Q: What does PBEsol give for P substituting for Ni at the Σ5 (310)[001] symmetric tilt grain boundary in CsCl-type NiAl (one solute atom per 0.78 nm²) (remark: not checked against measurements)?
A: The Rice-Wang change in the work of separation per solute atom (negative if embrittling) (solute at its most stable site on either fracture surface) is -1.33 eV.

Q: What does r²SCAN-D4//ωB97X-D3(BJ) give for the gas-phase dissociative ionization e⁻ + CH3CF=CH2 → CH2=CF⁺ + CH3 + 2 e⁻ (parent molecule: 2-fluoropropene)?
A: The thermochemical threshold energy at 0 K is 13.06 eV.

Task: estimate the HSE06 ΔSCF on r²SCAN+rVV10 geometries result for an F atom (bonded to Al of the surface) of reacted SF4 (split into F2OS (with O from the slab, with no bond to the surface), HF (with H from the slab, with no bond to the surface) and F (on Al)) on amorphous Al2O3 with 7.2 OH groups/nm² (coverage 0.90 per nm²) (remark: its lab check passed, but had no case like this; one small patch, and a learned potential made the glass; the surface is metastable, as it has a lower form; other products may be lower).
Answer: core-level F 1s binding energy (from the vacuum level of the adsorbate-free surface, calibrated to one measured line) 689.97 eV

Q: What does RPBE//rev-vdW-DF2 give for HCN* → CN* + H* on the Ni/Si-terminated NiSi(010) surface (lattice parameters b < a < c) (remark: the surface itself rearranges)?
A: The activation barrier from the adsorbed reactant is 1.19 eV and the energy of the transition state relative to the gas-phase reactant is 0.00 eV.

Q: What does r²SCAN+rVV10 give for the reaction Si-F + HBr → Si-Br + HF of one molecule with one Si-F bond in fluorosilicate glass (SiOF) with 7% F (modelled as Si36F8O68) (at the bond with the lowest transition state found) (remark: barely checked against measurements; the glass is a bond-switching model; probably about 0.2 eV too low, to judge by coupled cluster on molecules)?
A: The activation barrier (from the molecule's lowest state beside the bond) is 1.81 eV.

Q: What does r²SCAN+rVV10 give for an adatom of K on free-standing monolayer 2H-MoTe2 (remark: depends on the cell's size; a carrier spreads over the cell; not checked against measurements)?
A: The formation energy when neutral (from bcc K) is -0.71 eV.

Q: What does HSE06 give for threefold-coordinated Si atom bonded to two N and one O, close to the Si2N2O/Si(001) interface (3.4 Å into the amorphous Si2N2O from interface 2) (remark: one site in one model; this method missed its lab check)?
A: The effective correlation energy U (charge 0) is -0.33 eV.

Task: estimate the r²SCAN with spin–orbit coupling + Boltzmann transport with a constant mean free path result for CaAu2 (Imma) (r2SCAN structure, axes a < b < c) (remark: the same calculation in r2SCAN missed its lab check).
Answer: ordinary weak-field Hall coefficient at 295 K (negative if electron-like) (field along a) -5.87 ×10⁻¹⁰ m³/C, ordinary weak-field Hall coefficient at 295 K (negative if electron-like) (field along b) -2.11 ×10⁻¹⁰ m³/C, ordinary weak-field Hall coefficient at 295 K (negative if electron-like) (field along c) -3.21 ×10⁻¹⁰ m³/C and ordinary weak-field Hall coefficient at 295 K (negative if electron-like) (averaged over directions) -3.73 ×10⁻¹⁰ m³/C